Calculated properties

PbClBr [Pnma], (010) surface, 9.1 Å film by PET-OMAD-S (machine-learned potential) (remark: doubtful: the cell, or its vacuum, may be too small for this result) -> surface energy 0.1 J/m2